| crystal | symmetry | case | theory | surface formation energy [J m-2] |
|---|---|---|---|---|
| Nb2WC3 | P-62m, hexagonal | (20-21) surface | DFT-r2SCAN | 2.68 |
| InGaI3 | P21/c, monoclinic | (001) surface | r²SCAN+rVV10 | 0.17 |
| Nb4CoGa | P4/mcc, tetragonal | (221) surface, no spin | DFT-r2SCAN | 2.49 |
| CaSnTe2 | Fd-3m, cubic | (110) surface | r²SCAN+rVV10 | 0.51 |
| CsSiCl2F3 | R3, rhombohedral | (10-17) surface | r²SCAN+rVV10 | 0.15 |
| SnTe2 (tin ditelluride) | P-3m1, trigonal | (0001) surface | DFT-r2SCAN | 0.06 |
| Sc4ZrN5 | I4/mmm, tetragonal | (110) surface | DFT-PBEsol | 1.44 |
| LaMgCu | P-62m, hexagonal | (10-10) surface | DFT-r2SCAN | 1.08 |